formula; space group; theory; remark; bulk modulus K [GPa]
Rb₂Li₄PSb; Pmm2, orthorhombic; GGA-PBEsol; -; 20
TiW₂NbC₄; Pmm2, orthorhombic; GGA-PBEsol; -; 343
LaWN₃; P2₁/m, monoclinic; r²SCAN; -; 103
Y₂SH₄; R3̄m, rhombohedral; PET-OMat-S+D3(BJ) (machine-learned potential); -; 90
SrZn₂GeP; I4mm, tetragonal; GGA-PBEsol; -; 58
HgZn₃SeTe₂S; Pm, monoclinic; GGA-PBEsol; -; 55
TiW₂C₂; Immm, orthorhombic; GGA-PBEsol; -; 270
TaW₄Ti; Cmm2, orthorhombic; EAM (force field); -; 233
ZnSiN2; P3m1; MACE-MPA-0 (machine-learned potential); -; 165
KInSi; P6̄m2, hexagonal; GAM; -; 26
ordered Sn₀.₂₅Si₀.₃₇₅Ge₀.₃₇₅; Cm, monoclinic; HSE; -; 72
HfPdZn2; P4/mmm; SevenNet-0 (machine-learned potential); -; 144
Hf2Sn; I4/mcm; HSE12s; -; 123
NiFeS₂; P4̄m2, tetragonal; r2SCAN+rVV10; doubtful; 31
GaAuO₃; Cmmm, orthorhombic; GGA-PBEsol; -; 169
YCu₂GeSi; I4mm, tetragonal; AM05; -; 125
LaFBrI; R3m; rVV10; -; 30
LiSrP; P4/nmm, tetragonal; LDA; -; 53
Zr₂PtPdGe₂; P6̄m2, hexagonal; r²SCAN; -; 157
ZrTiPt2Si2; P-4m2; MACE-MPA-0+D3(BJ) (machine-learned potential); -; 194
LaMnSi₃; I4mm, tetragonal; HSE; -; 106
ZnBiInS₄; Imma, orthorhombic; PET-MAD-S 1.6+D3(BJ) (machine-learned potential); -; 70
AgIn2NiBiSb; C2; GGA-PBEsol; -; 79
Ti₃NbB₄; Cm, monoclinic; SevenNet-l3i5 (machine-learned potential); -; 210